Calculated properties

DFT-HSE06 predicts that Ta3HgN in Cmcm has a mean density of states in a window of roughly ±0.2 eV centred on E_F of 0.334 states/eV per atom.
TM gives Y3PdNiCuSi3 in P-6 an enthalpy of formation of -0.76 eV atom⁻¹.
PET-OMat-S (machine-learned potential) gives Mo₃Cr₄ in No. 12 (+1.5% biaxial strain parallel to (001)) a mean atomic volume of 13.7 A^3/atom.
r²SCAN+rVV10 gives SnSi₃O₆ in No. 146 (remark: doubtful: two programs disagree under rev-vdW-DF2) a m_h* (harmonic average over directions) of 0.484 m_0.
MVS gives W2VO6 in P42/mnm a mean density of states in a window of roughly ±0.4 eV centred on E_F of 0.314 states/eV per atom, a degree of spin polarisation around E_F of 53.70 % and a maximum local spin moment of 1.845 Bohr magnetons.
PET-MAD-S 1.6 (machine-learned potential) gives Ag₂P₂S₇ in No. 12 a mean atomic volume of 23.1 A^3/atom.
PET-OMat-S (machine-learned potential) gives Hf3Ru4Ge4 in Immm a K_0 of 179 GPa.
DFT-HSE06 predicts that La₄AsPTe₂ in No. 25 (-2% biaxial strain parallel to (001)) has a mean density of states in a window of roughly ±0.2 eV centred on E_F of 0.264 states/eV per atom, a strain-induced change in total energy of 10.13 meV per atom and a half-trace of the in-plane stress tensor (compression negative) of -2.667 GPa.
DFT-r2SCAN predicts that MnFeCo4Ga2 in R3m (R3m order with 50% unlike pairs) has a magnetization M of 1.25 Bohr magnetons per atom.
PET-OMAD-S (machine-learned potential) predicts that AgIn in P6/mmm has an enthalpy of formation of 0.00 eV atom⁻¹.
MACE-MPA-0 (machine-learned potential) gives W₂N₃Cl₃ in No. 6 (remark: doubtful: it includes the strain energy of another functional's geometry) an enthalpy of formation of -0.37 eV atom⁻¹.
HSE06+D3(BJ) gives Pb₄H₆Cl₁₀Si₄ in No. 2 (-3.6% [100] uniaxial strain, lateral dimensions fixed) an electron effective mass of 0.93 m_0.
DFT-r2SCAN predicts that InFe₄Ti in No. 216 (remark: doubtful) has a magnetization M of 1.28 Bohr magnetons per atom.
DFT-PBEsol predicts that Ca2MgAg4Al3 in P-4m2 has an enthalpy of formation of -0.26 eV atom⁻¹.
DFT (LDA) predicts that In₂NaBr₃ in No. 12 (ordered C2 structure with 50% unlike-atom pairs) (remark: doubtful: it includes the strain energy of another functional's geometry) has an enthalpy of formation of -1.06 eV atom⁻¹.
SCAN gives BiCa₂I in No. 156 (remark: doubtful) an electron effective mass of 0.21 m_0.